We ran GGA-PBEsol on a neutral O interstitial in Sc3AlN4 in Pm-3m (32-atom cell) and found that its maximum host-atom displacement Δr_max is 0.525 Å.